Calculated properties

Crystal & Space group & Theory & Lifetime of electrons at 2 eV by G0W0 [fs] & Inelastic mean free path of electrons at 2 eV by G0W0 [nm] & Inelastic mean free path of electrons at 5 eV by G0W0 [nm] & Lifetime of holes at 2 eV by G0W0 [fs] & Inelastic mean free path of holes at 2 eV by G0W0 [nm] \\
\hline
Zr2AsTe & R3m & G0W0 from r2SCAN & 3.8 & 1.0 & 0.7 & 5.9 & 2.4 \\
Ir2Si3 & No. 194 & G0W0 from r2SCAN & 10.7 & 8.1 & 1.91 & 10.4 & 2.6 \\